Calculated properties

| Formula | Case | Functional | Remark | Isotropic ¹H HFCC [MHz] | Principal hyperfine parameter Aii of ¹H (smallest in magnitude) [MHz] | Principal value of A(¹H) with the second-largest magnitude [MHz] | Principal ¹H hyperfine coupling constant of greatest magnitude [MHz] |
|---|---|---|---|---|---|---|---|
| amorphous ternary oxide containing gallium and zinc in a mole ratio of 5 to 1 | H atom (neighbours Ga at 1.74 Å (which has 4 O), Zn at 1.74 Å (3 O); nearest O at 2.52 and 2.54 Å) at an O vacancy holding one H (charge 0; as H on metal; the missing O was bonded to 2 Ga and 2 Zn; nearest metals Zn at 1.8 Å, Ga at 1.9 Å, Ga at 2.0 Å, Zn at 2.2 Å and Ga at 3.3 Å) | LAK on r2SCAN geometries | not checked against measurements; a learned potential made the glass; it may ionize in a larger cell; this form is never the stable one in HSE06 | 103 | 96.0 | 100 | 113 |